Simulation summary

crystal  space group  case  method  remark  most stable charge state (at the core, Fermi level at mid-gap) [e]  most stable charge state (in the bulk, Fermi level at mid-gap) [e]  transition level above the bulk valence band (0/-1, at the core) [eV]  transition level above the bulk valence band (-1/-2, at the core) [eV]  transition level above the bulk valence band (0/-1, in the bulk) [eV]  transition level above the bulk valence band (-1/-2, in the bulk) [eV]
SiC  F-43m  Be on Si's site at the C core of the 90° Shockley partial, Burgers vector 1/6⟨112⟩, line along ⟨110⟩, glide plane (111), core structure: glide set, with the double-period reconstruction, one defect per 12.3 Å of line  HSE06 on r2SCAN geometries  not checked against measurements  0.00  -1  1.19  2.06  0.25  1.24